Simulation summary

Calculations on Ti2NbN3 (Immm) (-3% biaxial strain in the (010) plane, other dimensions held) with r2SCAN yield a theoretical band gap of 0.00 eV. Calculations on C11H12FAtN4O3 (P1) with optB86b-vdW yield a theoretical min. direct gap of 3.009 eV. With SevenNet-l3i5 (machine-learned potential), we obtain for Y₂FeO₄ (I4/mmm) a volume per atom of 13.1 Å³ per atom. Calculations on Hf₅C₄O (R3̄m) with PBEsol yield a volume per atom of 12.2 Å³ per atom. Calculations on Ba₄AgAu₂Bi (R3̄m) (same cell size and shape as Ca₄AgAu₂Bi) with SOGGA11 yield a D(E) averaged from about 0.2 eV below to about 0.2 eV above EF of 0.476 states/eV per atom. Calculations on KSbF₆ (Fm3̄m) (+0.5% [001] uniaxial strain) with HSE06@PBE yield a theoretical band gap of 7.83 eV. With HSE06, we obtain for LiZn₂ScO₄ (I4̄2m) a theoretical band gap of 4.35 eV. Calculations on Pt2CoNi9 (P4/mmm) with TM (remark: doubtful: it includes the strain energy of another functional's geometry) yield a ΔHf of -0.04 eV atom⁻¹. With PET-MAD-S 1.6 (machine-learned potential), we obtain for Sr₄N₂FCl (R3̄m) a second-order elastic constant C44 of 28.42 GPa, a VRH Poisson's ratio of 0.243, a speed of sound (longitudinal, polycrystalline) of 4.659 km s⁻¹, a S-wave velocity of the polycrystalline material of 2.716 km s⁻¹ and a θD from elastic constants of 324.7 K. With PBEsol, we obtain for RhCo₆Pt (P6̄m2) a bulk modulus B0 of 245 GPa. Calculations on InB₃P₃As (Cm) with HSE12s yield a theoretical band gap of 0.42 eV. With PET-OMat-S (machine-learned potential), we obtain for GaSH (P1) (remark: doubtful: it includes the strain energy of another functional's geometry) a ΔHf of -0.44 eV atom⁻¹. With HISS, we obtain for Ne (Fm3̄m) (remark: doubtful) a directionally averaged hole effective mass (harmonic mean) of 5.740 m₀. With SG4, we obtain for Li₂Al₂SeS₃ (Amm2) (P1 ordering, 50% unlike pairs) (remark: doubtful) a directionally averaged hole effective mass (harmonic mean) of 1.365 m₀. Calculations on La₃CuHfS₇ (P6₃) with PET-OMat-S (machine-learned potential) (remark: doubtful: it relaxed to a cell whose proportions differ from the given one's by over 8%) yield a bulk modulus B0 of 52 GPa. Calculations on YBa₂Ag₃O₆ (P4/mmm) (pressure: 8 GPa) with r²SCAN-L yield a volume per atom of 15.9 Å³ per atom. With r2SCAN, we obtain for LaSH (P-6m2) a bulk modulus B0 of 83 GPa. Calculations on CrFBr₂ (Immm) (same cell size and shape as CrFCl₂) with rev-vdW-DF2 yield a theoretical band gap of 0.40 eV. With BEEF-vdW, we obtain for Cu₆SnWSe₈ (F4̄3m) (remark: doubtful: it includes the strain energy of another functional's geometry) a ΔHf of -0.28 eV atom⁻¹. With r2SCAN, we obtain for Ga₂AlBN₄ (P6̄m2) an electron effective mass of 0.31 m₀. Calculations on PtAg₃Cu₄ (Pmm2) (-0.75% biaxial strain parallel to (010)) with EAM (force field) yield a volume per atom of 14.3 Å³ per atom. Calculations on MgCd4SeTe4 (R3m) with PBEsol yield a ΔHf of -0.49 eV atom⁻¹. Calculations on MgHf₅ (P6̄2m) (same cell size and shape as MgAg₅) with r2SCAN yield a D(E) averaged from about 0.2 eV below to about 0.2 eV above EF of 0.725 states/eV per atom. With PBEsol+DMFT, we obtain for Mn₃FePt₄ (P4/mmm) (same cell size and shape as Mn₃FeCo₄) a theoretical band gap of 0.00 eV.